According to r2SCAN, GaAs in F-43m, cubic (under uniaxial tension along [110], all other stress components relaxed) has a lowest vibrational frequency of a small supercell strained 20% in tension (rigid translations removed, imaginary shown as negative) of 1.76 THz.
According to HSE06 ΔSCF on r²SCAN geometries, a Mo substitutional on Si in 4H-SiC (4H polytype, charge +2, on the Si site with 4 C at 1.89 to 1.90 Å, atom: Si with 4 C at 1.87 to 1.94 Å, 3.1 Å from the defect) (remark: such values missed their lab check; the frozen core may make Si's shifts 10 to 20% too large) has a Si 2p core-level shift relative to the same site in the perfect crystal of 0.96 eV and a ΔEB(Si 2p) relative to the perfect-crystal Si site average of 0.94 eV.